Simulation summary

With PBEsol on r2SCAN+rVV10 geometries, we obtain for a free-standing (001) slab of polar orthorhombic (Pca21) ZrO2 with 6 cation layers (polar axis along c, 1×2 supercell, positive face with 2 added OH⁻ and negative face with 2 added H⁺, 1 substitutional Y on Zr and 1 interstitial H per 53 Å² cell, dopants in the outermost cation plane on the positive side) (remark: the same calculation in r2SCAN+rVV10 missed its lab check; includes a lasting rearrangement of the host) an energy change on moving Y from the middle of the film to this layer (negative if favorable) of -0.844 eV per Y.
With r2SCAN on r2SCAN+rVV10 geometries, we obtain for a free-standing (111) slab of polar orthorhombic (Pca21) Hf0.5Zr0.5O2 with 6 cation layers (polar axis c, Hf and Zr in alternate planes, with 1 × (OH⁻ added on the positive face and H⁺ added on the negative face), doped with 2 Y for Hf and 1 O vacancy per 45 Å² cell, dopants in the outermost cation layer at the polarization's negative face) (remark: the same calculation in r2SCAN+rVV10 missed its lab check; includes a lasting rearrangement of the host; the doped film is only metastable with the dopants in the middle) an energy change on moving Y from the middle of the film to this layer (negative if favorable) of -0.802 eV per Y.